compound  system  functional  electron affinity [eV]  lab value
wurtzite CdTe(10$\bar{1}$0) slab  8.1 Å film  WC  4.05  CdTe (zinc blende, F-43m): electron affinity 4.28 eV (300 K)